DFT results

r2SCAN gives the 13 O atoms (those within 4 Å of the defect) at an O vacancy holding one H (charge +1; as H on metal; the missing O was bonded to 2 In and 2 Zn; nearest metals Zn at 1.9 Å, In at 2.1 Å, In at 2.5 Å, Zn at 3.0 Å and Ga at 3.4 Å) in non-crystalline In–Ga–Zn oxide with [In]:[Ga]:[Zn] = 1:1:2 (remark: not checked against measurements; a learned potential made the glass; without the cell's charged background, about 0.2 eV higher per unit of positive charge) a mean initial-state O 1s binding-energy shift (relative to the same atoms without the defect) of 0.13 eV.